1. LaPdGe₂Si in I4mm: PBEsol volume per atom 19 Å³ per atom
2. (0 0 1) CsAuTe₂Se surface in C2/c, 11.4 Å film: HSE06 average nearest-neighbor distance ⟨dNN⟩ 2.806 Å, z_max − z_min of the slab's atomic positions 11.10 Å, shortest interatomic distance d_min 2.558 Å
3. IrCu in C2/m, (010) surface, 8.0 Å film: r2SCAN average nearest-neighbor distance ⟨dNN⟩ 2.507 Å, z_max − z_min of the slab's atomic positions 6.417 Å, shortest interatomic distance d_min 2.480 Å
4. (1 0 1) PdAuAl₄ surface in P4/mmm, 3.4 Å film: PBEsol (remark: doubtful) DOS within ~0.2 eV of EF 0.413 states/eV per atom